First-principles data

- Ru–Cl bond cleavage in adsorbed RuCl on Ru(0001), leaving Ru* and Cl*: r2SCAN+rVV10//rev-vdW-DF2 (remark: this method puts whole depositions too far uphill) ΔE of reaction with adsorbates at infinite separation -0.18 eV